DFT results

When AlIn3As4 (P-43m) is calculated with HSE06@PBE, the calculated bandgap is 0.83 eV.